{"compound": "CsKUBr6", "space_group": "F-43m", "method": "r2SCAN", "remark": "doubtful: the cell and its end members may not have kept one structure", "energy of mixing from Cs2UBr6 and K2UBr6 in the Fm-3m structure [meV/atom]": 2.100}